{"formula": "NiCuTe", "sg": "F-43m, #216", "xc": "MACE-MPA-0 (machine-learned potential)", "formation energy per atom [eV per atom]": -0.1}